Calculated properties

compound  space group  system  functional  remark  result
ordered Mo3Sn0.5Si0.5  #123  -  PET-OMAD-S (machine-learned potential)  -  compression modulus 223 GPa
La3Cu2Zn4  #12  -  DFT (PBEsol)  -  ΔHf -0.27 eV/atom
tetragonal strontium zirconate  -  at 3 GPa  GLLB-SC  doubtful  hole effective mass (harmonic mean over directions) 3.315 mₑ
CsGeBiBr6  P312  -  vdW-DF-C09  doubtful: it relaxed to a cell whose proportions differ from the given one's by over 8%  atomic volume 38.8 A^3/atom
Cs2NbCl4I2  #139  -  PET-MAD-S 1.6 (machine-learned potential)  -  ΔHf -1.73 eV/atom
Sr2Mg2SiGa  P21/m  -  PET-OMAD-S (machine-learned potential)  -  atomic volume 26.0 A^3/atom
VTaCTe2  #156  on the lattice of VTaCSe2  DFT (LDA)  -  density of electronic states g(E) within roughly 0.2 eV on either side of the Fermi level 0.398 states/eV per atom
CoB2PbO6  #148  -  DFT (r2SCAN)  -  total magnetic moment per atom 0.30 μ_B/atom